Calculated properties

Ni3Ta2(100) (space group P4/nmm) (slab thickness = 4.7 Å) was studied in HSE, where its calculated bandgap equals 0.0 eV.

Within MACE-MPA-0 (machine-learned potential), PbMgSe2 (space group R3m) is found to have a cell volume per atom of 26 Å^3/atom.